DFT results

bilayer with InSe on top of MoSe₂; r²SCAN+rVV10 with HSE06 band edges (remark: this method failed a lab check: barrier for holes); valence band lineup (MoSe₂ measured from InSe) 0.821 eV
bilayer with InOBr on top of MoSi₂N₄; r²SCAN+rVV10 with HSE06 band edges (remark: this method failed a lab check: barrier for holes); valence band lineup (MoSi₂N₄ measured from InOBr) 2.01 eV
bilayer with SrFI on top of SnS; r²SCAN+rVV10 with HSE06 band edges (remark: this method failed a lab check: barrier for holes); valence band lineup (SnS measured from SrFI) 2.22 eV
MoTeSe on MoSSe; r²SCAN+rVV10 with HSE06 band edges (remark: this method failed a lab check: barrier for holes); valence band lineup (MoSSe measured from MoTeSe) 0.164 eV
bilayer with GaS on top of SnS₂; r²SCAN+rVV10 with HSE06 band edges (remark: this method failed a lab check: barrier for holes); valence band lineup (SnS₂ measured from GaS) -0.567 eV
bilayer with ZrSeS on top of WSe₂; r²SCAN+rVV10 with HSE06 band edges (remark: this method failed a lab check: barrier for holes); valence band lineup (WSe₂ measured from ZrSeS) 0.972 eV
SnSe2 on PtSe2; r²SCAN+rVV10 with HSE06 band edges (remark: this method failed a lab check: barrier for holes); valence band lineup (PtSe₂ measured from SnSe₂) 0.678 eV
bilayer with CaI₂ on top of In2Se3-oct; r²SCAN+rVV10 with HSE06 band edges (remark: this method failed a lab check: barrier for holes); valence band lineup (In₂Se₃-oct measured from CaI₂) 0.206 eV
bilayer with WSe₂ on top of ZrNCl; r²SCAN+rVV10 with HSE06 band edges (remark: this method failed a lab check: barrier for holes); valence band lineup (ZrNCl measured from WSe₂) -2.18 eV
bilayer with YOI on top of HfS₃; r²SCAN+rVV10 with HSE06 band edges (remark: this method failed a lab check: barrier for holes); valence band lineup (HfS₃ measured from YOI) 0.288 eV
bilayer with MoSeS on top of WSTe; r²SCAN+rVV10 with HSE06 band edges (remark: unreliable, as it has next to no gap; this method failed a lab check: barrier for holes); valence band lineup (WSTe measured from MoSeS) 1.43 eV
bilayer with WSeS on top of GeSe; r²SCAN+rVV10 with HSE06 band edges (remark: this method failed a lab check: barrier for holes); valence band lineup (GeSe measured from WSeS) 0.870 eV
bilayer with MgPSe₃ on top of GaS; r²SCAN+rVV10 with HSE06 band edges (remark: this method failed a lab check: barrier for holes); valence band lineup (GaS measured from MgPSe₃) -0.219 eV
bilayer with BN on top of MgAl₂Se₄; r²SCAN+rVV10 with HSE06 band edges (remark: this method failed a lab check: barrier for holes); valence band lineup (MgAl₂Se₄ measured from BN) 1.37 eV
bilayer with SrFI on top of SnSe₂; r²SCAN+rVV10 with HSE06 band edges (remark: this method failed a lab check: barrier for holes); valence band lineup (SnSe₂ measured from SrFI) 0.709 eV
bilayer with PbO on top of PbFI; r²SCAN+rVV10 with HSE06 band edges (remark: this method failed a lab check: barrier for holes); valence band lineup (PbFI measured from PbO) -1.63 eV
bilayer with CaI₂ on top of phosphorene; r²SCAN+rVV10 with HSE06 band edges (remark: this method failed a lab check: barrier for holes); valence band lineup (phosphorene measured from CaI₂) 1.72 eV
bilayer with MoTeSe on top of GaSe; r²SCAN+rVV10 with HSE06 band edges (remark: this method failed a lab check: barrier for holes); valence band lineup (GaSe measured from MoTeSe) -0.567 eV
bilayer with CaFI on top of ZrS₂; r²SCAN+rVV10 with HSE06 band edges (remark: this method failed a lab check: barrier for holes); valence band lineup (ZrS₂ measured from CaFI) 0.0555 eV
GaGeTe on HfS2; r²SCAN+rVV10 with HSE06 band edges (remark: this method failed a lab check: barrier for holes); valence band lineup (HfS₂ measured from GaGeTe) -1.45 eV
bilayer with MgBr₂ on top of In2Se3-down; r²SCAN+rVV10 with HSE06 band edges (remark: this method failed a lab check: barrier for holes); valence band lineup (In₂Se₃-down measured from MgBr₂) 2.54 eV
bilayer with WSTe on top of MoTeSe; r²SCAN+rVV10 with HSE06 band edges (remark: this method failed a lab check: barrier for holes); valence band lineup (MoTeSe measured from WSTe) -1.06 eV
bilayer with WSi₂N₄ on top of W₀.₅Mo₀.₅Se₂; r²SCAN+rVV10 with HSE06 band edges (remark: this method failed a lab check: barrier for holes); valence band lineup (W0.5Mo0.5Se2 measured from WSi2N4) 0.285 eV
bilayer with PtTeS on top of W₀.₂₅Mo₀.₇₅S₂; r²SCAN+rVV10 with HSE06 band edges (remark: this method failed a lab check: barrier for holes); valence band lineup (W0.25Mo0.75S2 measured from PtTeS) 0.282 eV